Computed values

crystal  space group  system  functional  remark  result
h-BN  -  defect pair of a hydrogen interstitial defect and silicon at the boron position, at the measured lattice, charge +1, spin 1/2, about Cs symmetry, nucleus: N with 1 H at 1.03 Å, 2 B at 1.52 Å and 1 Si at 1.80 Å, 1.8 Å from the atom with the most spin  r²SCAN on HSE06 geometries  this charge is never the stable one  quadrupolar coupling constant CQ for nitrogen-14 1.88 MHz; spin density integrated over the atom's Voronoi cell 0.060 electrons
Hf1 O2  Pca21, orthorhombic  defect pair of lanthanum at the hafnium position and fluorine at the oxygen position, charge +1, spin 1/2, on the O site with 3 Hf at a mean 2.10 Å, about C1 symmetry, nucleus: O with 3 Hf at 2.03 to 2.14 Å, 4.54 Å from the atom with the most spin  HSE06  a lower, rearranged state exists; the electron may be partly the host's own  Fermi contact hyperfine coupling a_iso of ¹⁷O -2.81 MHz; ¹⁷O anisotropic hfi parameter (A∥ − a)/2 -3.39 MHz; ¹⁷O quadrupolar coupling constant CQ 1.52 MHz; η 0.68; spin density integrated over the atom's Voronoi cell 0.018 electrons; p-orbital spin population in the atom's PAW sphere 0.017 electrons